1. BaSrCuO2Se (I4/mmm, #139), +1.5% (001) biaxial strain, out-of-plane dimension fixed: r²SCAN lowest optical phonon frequency at Γ (imaginary shown as negative) 78.96 1/cm
2. LiLa2CuO2S2 (P-4m2, #115), +1.6% (100) biaxial strain, out-of-plane dimension fixed: GGA-PBEsol lowest optical phonon frequency at Γ (imaginary shown as negative) 62.10 1/cm, average high-frequency dielectric constant 6.491, static refractive index n(0) averaged over directions 2.548
3. OsO4 (I-42m): HSE06+D3 lowest optical phonon frequency at Γ (imaginary shown as negative) 81.83 1/cm
4. YGaCO (R-3m): MACE-MPA-0 (machine-learned potential) lowest optical phonon frequency at Γ (imaginary shown as negative) 73.51 1/cm
5. Ag2ZnSiS4 (Pc), -3% uniaxial strain along [001], other dimensions held: GGA-PBEsol lowest optical phonon frequency at Γ (imaginary shown as negative) 33.94 1/cm
6. La2Co4Ge3As (Amm2, #38), using the La2Co4Sb3As cell parameters: MACE-MPA-0 (machine-learned potential) lowest optical phonon frequency at Γ (imaginary shown as negative) 51.36 1/cm
7. HfNb3CN3 (Amm2, #38): GGA-PBEsol lowest optical phonon frequency at Γ (imaginary shown as negative) 100.5 1/cm
8. InScAu2Si2 (P-6m2, #187): PET-OMAD-S (machine-learned potential) lowest optical phonon frequency at Γ (imaginary shown as negative) 69.34 1/cm